Calculated properties

PBE+D3(BJ) predicts that the Al3Sb2As (11-20) surface in P3m1, No. 156 (8.6 Å film) (remark: doubtful: it includes the strain energy of another functional's geometry) has a surface formation energy of 0.7 J/m².

GLLB-SC gives a neutral tellurium antisite on the sulfur site in Zn4Te2SeS in P-42m, No. 111 (32-atom cell) a calculated maximum gap around the Fermi energy of 1.950 eV and a calculated energy of the lowest unoccupied state relative to the highest occupied state of 1.950 eV.